rVV10 predicts that InSnCrH6 in P-6m2 has a min. optical phonon freq. at Γ (imag. as negative) of -157.6 cm^-1.

PET-OMat-S (machine-learned potential) gives NaAlSi in P4/nmm a min. optical phonon freq. at Γ (imag. as negative) of 116.2 cm^-1.

DFT-PBEsol predicts that CoPt6Ni in P4/mmm has a min. optical phonon freq. at Γ (imag. as negative) of 82.82 cm^-1.

DFT-r2SCAN predicts that MgNi2B2 in I4/mmm has a min. optical phonon freq. at Γ (imag. as negative) of 220.3 cm^-1.

DFT-PBEsol predicts that AlBN2 in P-4m2 (+1.5% biaxial strain in the (110) plane) has a min. optical phonon freq. at Γ (imag. as negative) of 227.3 cm^-1, an average high-frequency dielectric constant of 4.856 and a direction-averaged n(0) of 2.204.

DFT-HSE06 predicts that Sr5Pd in P4/mmm has a min. optical phonon freq. at Γ (imag. as negative) of 28.75 cm^-1.

SevenNet-0 (machine-learned potential) gives MnNi2 in Cm a min. optical phonon freq. at Γ (imag. as negative) of 114.9 cm^-1.

rVV10 gives C14H22Cl2Cu2N4O2 in P-1 (at 6 GPa) (remark: doubtful: the cell isn't fully relaxed) a min. optical phonon freq. at Γ (imag. as negative) of 43.46 cm^-1.

rigid-ion Morse (force field) predicts that Zn2SnGeO6 in R3 has a min. optical phonon freq. at Γ (imag. as negative) of 133.6 cm^-1.

MACE-MPA-0 (machine-learned potential) gives MgZr3N4 in I4/mmm a min. optical phonon freq. at Γ (imag. as negative) of 143.6 cm^-1.

rVV10 gives C10H6S2 in P-1 a min. optical phonon freq. at Γ (imag. as negative) of 35.31 cm^-1.

PET-OMat-S (machine-learned potential) predicts that WPt4Ni3 in I4/mmm has a min. optical phonon freq. at Γ (imag. as negative) of 79.93 cm^-1.